DFT results

| compound | system | method | A_iso(¹³C) [MHz] | axial component b of the carbon-13 hyperfine tensor (A∥ = a + 2b) [MHz] | ∫(ρ↑ − ρ↓) dV over the atom's Voronoi cell [electrons] | Ns↑ − Ns↓ in the atom's PAW sphere [electrons] | site-projected net spin of p character (PAW sphere) [electrons] |
|---|---|---|---|---|---|---|---|
| 4H-SiC | titanium replacing silicon neighboring beryllium replacing silicon, 4H polytype, charge -1, spin 1/2, on the hexagonal site of Si and the quasi-cubic site of Si, about C1 symmetry, nucleus: C with 4 Si at 1.88 to 1.90 Å, 2.96 Å from the atom with the most spin | HSE06 | 12.6 | 4.55 | 0.041 | 0.003 | 0.024 |